Pd1 Sr1 in Cmcm by r²SCAN => width of the hyperbolic range of photon energy 0.00 eV, chroma C* 2, lightness L* 72, redness a* 1, yellowness b* 1, least plasma energy over polarisations 1.87 eV
Ba2 Ir1 Rh3 in R-3m by r²SCAN => width of the hyperbolic range of photon energy 0.00 eV, chroma C* 13, lightness L* 81, redness a* -2, yellowness b* 12, least plasma energy over polarisations 3.72 eV
As1 C1 V3 in Cmcm by r²SCAN => width of the hyperbolic range of photon energy 0.00 eV, chroma C* 7, lightness L* 80, redness a* 1, yellowness b* 7, least plasma energy over polarisations 3.02 eV
Li4 Rb1 Sb4 in Immm by r2SCAN+rVV10 => width of the hyperbolic range of photon energy 1.80 eV, chroma C* 6, lightness L* 72, redness a* -2, yellowness b* -6, least plasma energy over polarisations 2.50 eV